Relaxed structures from a DFT study of SiH2I2 adsorbed on Si-terminated tetragonal WSi2(112) precovered with 6.4 Br per nm²

They can include metastable forms and reference structures, such as a clean host or a free molecule. Learned potentials proposed many of the starting structures, and made any amorphous part.

A slab (Br8H2I2Si61W24), relaxed in rev-vdW-DF2 with the first 48 atoms held:
97
Lattice="12.8777 0 0 -3.2607 9.6582 0 0 0 27.5" pbc="T T F"
Si 3.079 3.092 6
Si 9.518 3.092 6
Si -0.154 6.311 6
Si 6.285 6.311 6
Si 3.051 9.531 6
Si 9.49 9.531 6
Si 5.51 2.3 6.67
Si 11.949 2.3 6.67
Si 2.276 5.519 6.67
Si 8.715 5.519 6.67
Si -0.957 8.739 6.67
Si 5.482 8.739 6.67
W 1.479 1.485 7.322
W 7.918 1.485 7.322
W 4.685 4.705 7.322
W 11.124 4.705 7.322
W 1.451 7.924 7.322
W 7.89 7.924 7.322
Si 3.887 0.671 7.973
Si 10.326 0.671 7.973
Si 0.654 3.89 7.973
Si 7.093 3.89 7.973
Si 3.86 7.109 7.973
Si 10.299 7.109 7.973
Si 3.085 3.098 8.643
Si 9.524 3.098 8.643
Si -0.148 6.317 8.643
Si 6.29 6.317 8.643
Si 3.057 9.537 8.643
Si 9.496 9.537 8.643
W 5.493 2.283 9.294
W 11.932 2.283 9.294
W 2.26 5.503 9.294
W 8.699 5.503 9.294
W -0.973 8.722 9.294
W 5.465 8.722 9.294
Si 1.462 1.468 9.946
Si 7.901 1.468 9.946
Si 4.668 4.688 9.946
Si 11.107 4.688 9.946
Si 1.435 7.907 9.946
Si 7.874 7.907 9.946
Si 3.893 0.676 10.616
Si 10.332 0.676 10.616
Si 0.66 3.896 10.616
Si 7.099 3.896 10.616
Si 3.866 7.115 10.616
Si 10.304 7.115 10.616
W 3.085 3.077 11.28
W 9.504 3.091 11.27
W -0.139 6.321 11.263
W 6.287 6.3 11.273
W 3.04 9.54 11.258
W 9.505 9.534 11.252
Si 5.436 2.345 11.9
Si 11.968 2.291 11.866
Si 2.295 5.521 11.891
Si 8.701 5.504 11.879
Si -0.96 8.736 11.882
Si 5.446 8.736 11.907
Si 8.053 1.419 12.611
Si 1.463 7.944 12.628
Si 1.459 1.445 12.759
Si 4.686 4.692 12.832
Si 11.106 4.677 12.774
Si 7.883 7.89 12.765
W 10.398 0.683 13.138
W 0.651 3.91 13.116
W 10.315 7.109 13.118
W 7.152 3.946 13.238
W 3.87 7.147 13.193
W 3.9 0.608 13.272
Si 9.567 3.034 13.873
Si 2.95 3.287 13.866
Si -0.157 6.261 13.851
Si 6.282 6.277 13.868
Si 9.491 9.473 13.858
Si 6.214 1.567 14.025
Si 12.053 2.322 14.484
Si 8.986 5.468 14.486
Si 2.235 5.631 14.534
Si -0.934 8.581 14.503
Si 5.835 8.605 14.505
Si 2.713 8.957 14.569
Br 3.361 1.851 15.664
Br 6.606 3.123 15.792
Br 12.054 2.285 16.742
Br 8.98 5.502 16.742
Br -1.228 8.481 16.749
Br 2.12 5.275 16.777
Br 6.088 8.662 16.752
Br 2.434 8.955 16.819
H 5.549 5.595 17.313
Si 5.196 5.531 18.755
H 4.011 6.352 19.103
I 4.714 3.173 19.291
I 7.091 6.355 20.08

A slab (Br8H2I2Si61W24), relaxed in rev-vdW-DF2 with the first 48 atoms held:
97
Lattice="12.8777 0 0 -3.2607 9.6582 0 0 0 27.5" pbc="T T F"
Si 3.079 3.092 6
Si 9.518 3.092 6
Si -0.154 6.311 6
Si 6.285 6.311 6
Si 3.051 9.531 6
Si 9.49 9.531 6
Si 5.51 2.3 6.67
Si 11.949 2.3 6.67
Si 2.276 5.519 6.67
Si 8.715 5.519 6.67
Si -0.957 8.739 6.67
Si 5.482 8.739 6.67
W 1.479 1.485 7.322
W 7.918 1.485 7.322
W 4.685 4.705 7.322
W 11.124 4.705 7.322
W 1.451 7.924 7.322
W 7.89 7.924 7.322
Si 3.887 0.671 7.973
Si 10.326 0.671 7.973
Si 0.654 3.89 7.973
Si 7.093 3.89 7.973
Si 3.86 7.109 7.973
Si 10.299 7.109 7.973
Si 3.085 3.098 8.643
Si 9.524 3.098 8.643
Si -0.148 6.317 8.643
Si 6.29 6.317 8.643
Si 3.057 9.537 8.643
Si 9.496 9.537 8.643
W 5.493 2.283 9.294
W 11.932 2.283 9.294
W 2.26 5.503 9.294
W 8.699 5.503 9.294
W -0.973 8.722 9.294
W 5.465 8.722 9.294
Si 1.462 1.468 9.946
Si 7.901 1.468 9.946
Si 4.668 4.688 9.946
Si 11.107 4.688 9.946
Si 1.435 7.907 9.946
Si 7.874 7.907 9.946
Si 3.893 0.676 10.616
Si 10.332 0.676 10.616
Si 0.66 3.896 10.616
Si 7.099 3.896 10.616
Si 3.866 7.115 10.616
Si 10.304 7.115 10.616
W 3.084 3.077 11.281
W 9.504 3.091 11.27
W -0.14 6.321 11.263
W 6.287 6.3 11.273
W 3.04 9.54 11.258
W 9.505 9.533 11.252
Si 5.435 2.346 11.898
Si 11.968 2.291 11.867
Si 2.295 5.521 11.893
Si 8.701 5.504 11.878
Si -0.96 8.735 11.882
Si 5.446 8.735 11.908
Si 8.055 1.419 12.611
Si 1.463 7.944 12.628
Si 1.46 1.445 12.759
Si 4.685 4.692 12.831
Si 11.106 4.677 12.774
Si 7.883 7.89 12.763
W 10.398 0.683 13.139
W 0.65 3.91 13.116
W 10.315 7.109 13.119
W 7.152 3.946 13.237
W 3.87 7.147 13.193
W 3.9 0.608 13.27
Si 9.567 3.033 13.873
Si 2.949 3.287 13.866
Si -0.156 6.26 13.85
Si 6.282 6.275 13.865
Si 9.492 9.472 13.858
Si 6.214 1.565 14.018
Si 12.056 2.318 14.484
Si 8.984 5.468 14.485
Si 2.236 5.629 14.541
Si -0.931 8.578 14.503
Si 5.844 8.599 14.508
Si 2.713 8.956 14.569
Br 3.361 1.851 15.663
Br 6.603 3.126 15.787
Br 12.059 2.282 16.742
Br 8.997 5.489 16.748
Br -1.218 8.478 16.75
Br 2.118 5.289 16.78
Br 6.086 8.63 16.756
Br 2.441 8.958 16.814
H 5.256 5.563 17.356
Si 5.441 5.321 18.81
H 6.85 5.511 19.238
I 4.829 2.978 19.269
I 4.037 6.875 20.081

A slab (Br8H2I2Si61W24), relaxed in rev-vdW-DF2 with the first 48 atoms held:
97
Lattice="12.8777 0 0 -3.2607 9.6582 0 0 0 27.5" pbc="T T F"
Si 3.079 3.092 6
Si 9.518 3.092 6
Si -0.154 6.311 6
Si 6.285 6.311 6
Si 3.051 9.531 6
Si 9.49 9.531 6
Si 5.51 2.3 6.67
Si 11.949 2.3 6.67
Si 2.276 5.519 6.67
Si 8.715 5.519 6.67
Si -0.957 8.739 6.67
Si 5.482 8.739 6.67
W 1.479 1.485 7.322
W 7.918 1.485 7.322
W 4.685 4.705 7.322
W 11.124 4.705 7.322
W 1.451 7.924 7.322
W 7.89 7.924 7.322
Si 3.887 0.671 7.973
Si 10.326 0.671 7.973
Si 0.654 3.89 7.973
Si 7.093 3.89 7.973
Si 3.86 7.109 7.973
Si 10.299 7.109 7.973
Si 3.085 3.098 8.643
Si 9.524 3.098 8.643
Si -0.148 6.317 8.643
Si 6.29 6.317 8.643
Si 3.057 9.537 8.643
Si 9.496 9.537 8.643
W 5.493 2.283 9.294
W 11.932 2.283 9.294
W 2.26 5.503 9.294
W 8.699 5.503 9.294
W -0.973 8.722 9.294
W 5.465 8.722 9.294
Si 1.462 1.468 9.946
Si 7.901 1.468 9.946
Si 4.668 4.688 9.946
Si 11.107 4.688 9.946
Si 1.435 7.907 9.946
Si 7.874 7.907 9.946
Si 3.893 0.676 10.616
Si 10.332 0.676 10.616
Si 0.66 3.896 10.616
Si 7.099 3.896 10.616
Si 3.866 7.115 10.616
Si 10.304 7.115 10.616
W 3.085 3.077 11.281
W 9.504 3.091 11.27
W -0.14 6.321 11.263
W 6.287 6.3 11.273
W 3.04 9.54 11.258
W 9.505 9.534 11.252
Si 5.435 2.346 11.899
Si 11.967 2.291 11.867
Si 2.294 5.522 11.893
Si 8.701 5.505 11.878
Si -0.96 8.736 11.882
Si 5.445 8.735 11.908
Si 8.055 1.419 12.611
Si 1.462 7.945 12.628
Si 1.459 1.446 12.759
Si 4.685 4.692 12.83
Si 11.105 4.677 12.776
Si 7.883 7.89 12.762
W 10.399 0.682 13.139
W 0.649 3.91 13.116
W 10.315 7.11 13.119
W 7.152 3.946 13.238
W 3.87 7.147 13.193
W 3.9 0.608 13.269
Si 9.567 3.034 13.873
Si 2.947 3.29 13.866
Si -0.157 6.262 13.85
Si 6.281 6.277 13.866
Si 9.491 9.474 13.858
Si 6.214 1.564 14.018
Si 12.05 2.324 14.485
Si 8.98 5.473 14.484
Si 2.231 5.633 14.541
Si -0.936 8.585 14.503
Si 5.844 8.6 14.509
Si 2.712 8.956 14.569
Br 3.366 1.853 15.661
Br 6.61 3.125 15.788
Br 12.054 2.285 16.742
Br 8.993 5.495 16.748
Br 2.119 5.289 16.78
Br -1.221 8.484 16.75
Br 6.085 8.631 16.757
Br 2.438 8.958 16.814
H 5.25 5.572 17.356
Si 5.447 5.329 18.809
H 6.858 5.523 19.228
I 4.847 2.983 19.27
I 4.044 6.875 20.091

A slab (Br8H2I2Si61W24), relaxed in rev-vdW-DF2 with the first 48 atoms held:
97
Lattice="12.8777 0 0 -3.2607 9.6582 0 0 0 27.5" pbc="T T F"
Si 3.079 3.092 6
Si 9.518 3.092 6
Si -0.154 6.311 6
Si 6.285 6.311 6
Si 3.051 9.531 6
Si 9.49 9.531 6
Si 5.51 2.3 6.67
Si 11.949 2.3 6.67
Si 2.276 5.519 6.67
Si 8.715 5.519 6.67
Si -0.957 8.739 6.67
Si 5.482 8.739 6.67
W 1.479 1.485 7.322
W 7.918 1.485 7.322
W 4.685 4.705 7.322
W 11.124 4.705 7.322
W 1.451 7.924 7.322
W 7.89 7.924 7.322
Si 3.887 0.671 7.973
Si 10.326 0.671 7.973
Si 0.654 3.89 7.973
Si 7.093 3.89 7.973
Si 3.86 7.109 7.973
Si 10.299 7.109 7.973
Si 3.085 3.098 8.643
Si 9.524 3.098 8.643
Si -0.148 6.317 8.643
Si 6.29 6.317 8.643
Si 3.057 9.537 8.643
Si 9.496 9.537 8.643
W 5.493 2.283 9.294
W 11.932 2.283 9.294
W 2.26 5.503 9.294
W 8.699 5.503 9.294
W -0.973 8.722 9.294
W 5.465 8.722 9.294
Si 1.462 1.468 9.946
Si 7.901 1.468 9.946
Si 4.668 4.688 9.946
Si 11.107 4.688 9.946
Si 1.435 7.907 9.946
Si 7.874 7.907 9.946
Si 3.893 0.676 10.616
Si 10.332 0.676 10.616
Si 0.66 3.896 10.616
Si 7.099 3.896 10.616
Si 3.866 7.115 10.616
Si 10.304 7.115 10.616
W 3.084 3.077 11.276
W 9.504 3.09 11.272
W -0.138 6.321 11.264
W 6.288 6.3 11.263
W 3.04 9.541 11.259
W 9.504 9.533 11.253
Si 5.436 2.344 11.896
Si 11.967 2.291 11.868
Si 2.294 5.521 11.892
Si 8.703 5.505 11.878
Si -0.961 8.735 11.884
Si 5.448 8.736 11.907
Si 8.05 1.419 12.617
Si 1.465 7.944 12.631
Si 1.458 1.442 12.758
Si 4.68 4.691 12.821
Si 11.106 4.675 12.783
Si 7.883 7.889 12.762
W 10.397 0.682 13.145
W 0.656 3.909 13.118
W 10.314 7.108 13.119
W 7.148 3.95 13.23
W 3.875 7.148 13.187
W 3.899 0.608 13.276
Si 6.28 6.275 13.847
Si 9.564 3.031 13.878
Si 2.958 3.263 13.865
Si -0.147 6.252 13.854
Si 9.495 9.467 13.861
Si 6.202 1.583 14.027
Si 12.074 2.301 14.482
Si 8.984 5.463 14.488
Si 2.288 5.601 14.54
Si -0.911 8.552 14.504
Si 5.855 8.588 14.512
Si 2.727 8.966 14.564
Br 3.326 1.824 15.677
Br 6.515 3.195 15.767
Br 12.085 2.285 16.743
Br 8.997 5.467 16.748
Br 2.286 5.292 16.785
Br -1.199 8.44 16.75
Br 6.109 8.443 16.76
Br 2.466 8.989 16.816
H 8.819 2.052 17.556
Si 8.592 1.953 19.02
H 8.785 0.575 19.538
I 6.265 2.615 19.483
I 10.175 3.438 20.161
